Calculated properties

With rev-vdW-DF2, we obtain for SiHCl<sub>3</sub> adsorbed on Ru/Si-terminated CsCl-type RuSi(110) precovered with 14.4 Si per nm² (surface cell area 0.97 nm²) a Cl–Si bond length in the adsorbate of 2.05 Å and a Si–H bond length in the adsorbate of 1.48 Å.
With r²SCAN with HSE06 band edges, we obtain for interstitial C in monoclinic O<sub>2</sub>Zr (remark: a lower state may be missing; a further charge may be stable) a lowest charge state that is stable of -2 e.
With harmonic transition-state theory on optB88-vdW//rev-vdW-DF2, we obtain for the surface reaction SiHCl<sub>2</sub>_ads → SiCl<sub>2</sub>_ads + H_ads on single-crystal Rh(100) (remark: the same calculation in rev-vdW-DF2 missed its lab check on barriers; the saddle is mainly another motion than the bond's breaking) a log10 of the forward rate coefficient in s⁻¹ at 200 °C of 11.5, a log10 of the forward rate coefficient in s⁻¹ at 300 °C of 11.7, a log10 of the forward rate coefficient in s⁻¹ at 400 °C of 11.8 and a log10(k<sub>rev</sub>/s⁻¹) at 300 °C, per site at unit coverages of 4.9.
With HISS, we obtain for V_Ge near the interface of SiO<sub>2</sub> on strain-relaxed Si<sub>0.25</sub>Ge<sub>0.75</sub>(001) (Si<sub>0.25</sub>Ge<sub>0.75</sub> side of interface 2, d = 2.1 Å, NN = 2 Ge + 2 Si) (remark: one site in one model; the carrier is trapped on other atoms nearby; not converged with the cell's size; the same calculation in HSE06 missed its lab check) a U_eff (q = 0) of 0.30 eV and a U_eff (q = -1) of 0.55 eV.
With ωB97X-D3(BJ), we obtain for the transition state of the gas-phase protolysis SiH3N(CH3)2 + CH3C(O)OH → SiH2(N(CH3)2)(OC(CH3)(O)) + H2 (on the singlet potential energy surface) an absolute value of the imaginary frequency of 738 1/cm and a net Hirshfeld charge on the first reactant moiety of -0.11 e.
Calculations on Ge<sub>3</sub>N<sub>4</sub> (P6<sub>3</sub>/m) (structure type β-Si<sub>3</sub>N<sub>4</sub>, tensile axis ∥ [0001], other σ<sub>ij</sub> = 0) with r²SCAN yield an ε<sub>trans</sub> along [2-1-10] at ε<sub>axial</sub> = +15% of -3.2 %, an ε<sub>trans</sub> along [2-1-10] at ε<sub>axial</sub> = +17.5% of -3.8 %, an ε<sub>trans</sub> along [2-1-10] at ε<sub>axial</sub> = +20% of -4.7 %, an ε<sub>trans</sub> along [2-1-10] at ε<sub>axial</sub> = +22.5% of -5.6 % and an ε<sub>trans</sub> along [2-1-10] at ε<sub>axial</sub> = +25% of -6.6 %.
Calculations on a Lu-on-Hf substitution paired with a Ti-on-Hf substitution in baddeleyite-type HfO<sub>2</sub> (charge +2, spin 3/2, about C1 symmetry, nucleus: Ti with 7 O at 1.83 to 2.21 Å, part of the defect, 2.12 Å from the atom with the most spin) with PBEsol on HSE06 geometries (remark: transition-metal guests' couplings missed their lab check; much of the isotropic part may be the PAW potential's error; the orbital term is left out, and may be large) yield an isotropic HFCC of titanium-47 of 1.64 MHz.
Calculations on P on Si's site next to Ti on Hf's site in HfSiO4 (I41/amd) (charge -3, spin 1, about C1 symmetry, nucleus: O with 1 P at 1.56 Å and 1 Hf at 2.05 Å, 2.83 Å from the atom with the most spin) with DD-PBE0 on HSE06 geometries yield an isotropic ¹⁷O HFCC of -11.6 MHz, a ¹⁷O anisotropic hfi parameter (A∥ − a)/2 of -2.21 MHz, a ¹⁷O C<sub>Q</sub> of -5.95 MHz and a spin density integrated over the atom's Voronoi cell of 0.034 electrons.
Calculations on the reaction Hf-O + H2 → Hf-H + H-O of one molecule with one Hf-O bond in non-crystalline HfAl<sub>2</sub>O<sub>5</sub> (at one representative 2 Å Hf–O bond, attacked Hf coordinated by 7 O, leaving O by 1 Al and 2 Hf at 103° and 121° to that bond) with r²SCAN+rVV10 (remark: barely checked against measurements; a learned potential made the glass; probably about 0.2 eV too low, to judge by coupled cluster on molecules; the search is unsure in glasses with a metal; includes the molecule's move from another atom, where it may react more easily; the attacked bond doesn't fully break) yield an E<sub>TS</sub> − E(lowest state of the molecule beside the bond) of 1.45 eV.
With harmonic transition-state theory on r²SCAN+rVV10//rev-vdW-DF2, we obtain for the Langmuir–Hinshelwood step cyclo[C(CH<sub>3</sub>)CH(O)CHCCH](a) + O(a) → cyclo[C(CH<sub>3</sub>)CCCHCH(O)](a) + OH(a) over Ir(100) (remark: the same calculation in rev-vdW-DF2 missed its lab check on barriers) a log10 of the forward reaction rate per site in s⁻¹ at unit coverages and 200 °C of -0.7, a log10 of the forward reaction rate per site in s⁻¹ at unit coverages and 300 °C of 1.7, a log10 of the forward reaction rate per site in s⁻¹ at unit coverages and 400 °C of 3.4 and a log10(k<sub>rev</sub>/s⁻¹) at 300 °C, per site at unit coverages of 0.4.
Calculations on Zn2SnO4 (P4122) with Ce on 25% of the Sn sites (3.1×10²¹ cm⁻³) (periodic array of neutral dopants, at the undoped r2SCAN lattice, site symmetry 2) with r²SCAN (remark: not checked against measurements) yield a mean bond distance between the cerium atom and its first neighbours of 2.231 Å, a shortest Ce nearest-neighbor distance of 2.134 Å, a d<sub>max</sub>(Ce–NN) of 2.306 Å, a shift of Ce away from its nominal lattice site of 0.17 Å and an avg. NN bond length of the replaced host atom (undoped) of 2.076 Å.
With HSE06, we obtain for a C dangling bond (backed by three Si, a C adatom on the hollow site) with added H near the interface of SiO2 on the polar faces of 4H-SiC (model 3) (in a-SiO<sub>2</sub> 0.4 Å from interface 1, the Si-face 4H-SiC(0001)/a-SiO<sub>2</sub> interface) (remark: one site in one model; shallow levels aren't counted; a lower structure may be missing) a stable charge state across the 4H-SiC band gap of 0.00 e.
With HSE06, we obtain for a Sc-on-Si substitution paired with a Sc-on-Si substitution in 4H-CSi (P6<sub>3</sub>mc) (4H polytype, charge -1, spin 1/2, on the quasi-cubic site of Si and the quasi-cubic site of Si, about C1 symmetry, nucleus: Si with 4 C at 1.81 to 1.89 Å, 1.81 Å from the atom with the most spin, mean of 2 alike) a spin density integrated over the atom's Voronoi cell of 0.002 electrons, a site-projected net spin of s character (PAW sphere) of -0.003 electrons, a l = 1 component of the spin population in the atom's PAW sphere of -0.009 electrons and an atomic d spin population ρ<sub>d</sub> (PAW sphere) of 0.011 electrons.
Calculations on the band of the Si-H stretch of SiH bonded to three Si (one mode per cell) at the reacting site after the step SiH2Cl2(g) → SiHCl2* + H* (at an adatom and the nearest rest atom (bare Si and bare Si)) on clean Si(111) surface in its 2×2 reconstruction with adatoms (cell area 1.5 nm²) with r²SCAN+rVV10 (remark: not checked against measurements; the product may have lower forms) yield an infrared intensity per cell for polarization perpendicular to the surface of 5.3 km/mol.
Calculations on the reaction NH2(surface) + HF(g) → F(surface) + NH3(g) on reconstructed α-cristobalite SiO<sub>2</sub>(101) with NH<sub>2</sub>, after replacing 1.2 NH<sub>2</sub> per nm² by F (1.63 nm² surface cell) with rev-vdW-DF2//r²SCAN+rVV10 (remark: not checked against measurements; the surface is metastable, as it has a lower form) yield a ΔE<sub>r</sub> averaged over coverage from 0 to this value of -0.77 eV and a mean differential reaction energy over the coverage step from 0.6 per nm² to this coverage of -0.81 eV.
With r²SCAN, we obtain for a Ga atom (bonded to 5 O; 3.76 Å from the defect) at an O vacancy holding one H (charge -1; as H on metal; the missing O was bonded to 2 In and 1 Ga; nearest metals In at 1.8 Å, In at 1.8 Å, Ga at 2.1 Å, In at 3.1 Å and Ga at 3.2 Å) in amorphous mixed oxide of indium, gallium and zinc in the atomic proportions 4:2:3 (remark: such values missed their lab check; a learned potential made the glass; it may ionize in a larger cell; metals trap two of the electrons, and in HSE06 such forms are almost never as stable as charge +1) a C_Q(⁷¹Ga) of -18.0 MHz and a quadrupolar asymmetry parameter η<sub>Q</sub> of 0.84.
With HSE06, we obtain for F on O's site next to Y on Al's site in α-Al2O3 (R-3c) (charge 0, spin 1/2, about C1 symmetry, nucleus: Al with 6 O at 1.77 to 2.00 Å, 3.6 Å from the atom with the most spin) (remark: this charge is never the stable one; the isotropic part lacks core polarization) an aluminum-27 A-tensor principal value closest to zero of 28.8 MHz, a principal ²⁷Al hyperfine coupling of second-largest magnitude of 29.0 MHz and a ²⁷Al principal hyperfine constant A<sub>ii</sub> (largest in magnitude) of 33.1 MHz.
Calculations on In-As bond breaking by HF(aq) in InAs modeled as an In(OH)<sub>2</sub>(H<sub>2</sub>O)-AsH<sub>2</sub> cluster (no further explicit waters, etchant at 1 mol/L, an alternative to the lowest path found, a path on which the metal first binds the new group) with ωB97M-V/C-PCM//B3LYP-D4 (remark: this method missed its lab check; the metal has fewer neighbors than in many solids, so may react far more easily than its film; the metal may hold too few waters; ωB97M-V's barriers on metals are below measured ones) yield an activation free energy at 25 °C (largest rise from the reactants or any earlier minimum) of 136.5 kJ/mol.
Calculations on the gas-phase dissociative electron attachment e⁻ + ScCl2(NEt2) → ScCl2⁻ + NEt2 with B2GP-PLYP-D3(BJ)//ωB97X-D3(BJ) (remark: not checked against measurements) yield an E<sub>th</sub> (thermochemical, 0 K) of 2.52 eV.
Calculations on SiHCl<sub>3</sub>* → SiCl<sub>3</sub>* + H* on F-precovered, Si-terminated tetragonal MoSi<sub>2</sub>(112) (14.5 F/nm²) (surface cell area 1.24 nm²) with r²SCAN+rVV10//rev-vdW-DF2 (remark: the same calculation in rev-vdW-DF2 missed its lab check on clean surfaces' barriers; the layer has a lower arrangement that the search missed; the surface itself rearranges; the layer rearranges into a higher form than its reference, and a lower one may exist; may include a further rebuilding of the surface) yield an apparent activation barrier, referenced to the gas-phase reactant of 1.17 eV and a transition-state energy relative to that on the clean surface, both referenced to the gas phase of 0.99 eV.
With HSE06, we obtain for a Hf-on-Ga substitution paired with a Li-on-Ga substitution in β-Ga<sub>2</sub>O<sub>3</sub> (C2/m) (lowest-energy configuration for each charge state) (remark: the supercell may bias an open shell's anisotropy; not checked against measurements) a formation energy change ΔE<sub>form</sub> at the VBM for defect charge +1 and a -1.5% hydrostatic change in cell volume of 171 meV, a formation energy change ΔE<sub>form</sub> at the VBM for defect charge +1 and a +1.5% hydrostatic change in cell volume of -175 meV, a change in defect formation energy at -2% biaxial strain in the (001) plane for charge state +1, with the Fermi level at the VBM of 332 meV, a change in defect formation energy at +2% biaxial strain in the (001) plane for charge state +1, with the Fermi level at the VBM of -311 meV, a ΔE^f (q = +1, E<sub>F</sub> = E<sub>v</sub>, σ ∥ [100], ε = -1%) of 57 meV and a ΔE^f (q = +1, E<sub>F</sub> = E<sub>v</sub>, σ ∥ [100], ε = +1%) of -56 meV.
With PBEsol on r²SCAN geometries, we obtain for vacancy-mediated Na diffusion in Al<sub>3</sub>Ru<sub>2</sub> (I4/mmm) (Al-site substitutional–vacancy pair, vacancy also on the Al site) (remark: the same calculation in r2SCAN missed its lab check; an upper bound) a diffusion activation energy at constant vacancy concentration of 0.96 eV.
With RPBE on r²SCAN+rVV10 geometries, we obtain for one Hf atom on free-standing monolayer 1H-WSe2 with two neighbouring empty Se columns (remark: the same calculation in r2SCAN+rVV10 missed its lab check; at its deepest site the atom has taken the place of one W, which it pushed off) an E<sub>sheet</sub> + E<sub>free</sub> atom − E<sub>sheet</sub>+atom at the most stable site of 5.15 eV and a most favorable site energy, adatom on the perfect sheet as reference of -4.17 eV.
Calculations on interstitial Mn in rutile GeO2 (P42/mnm) with HSE06 (remark: a lower state may be missing; a further charge may be stable; this method missed its lab check) yield a most positive stable charge of 4 e and a lowest charge state that is stable of 0.00 e.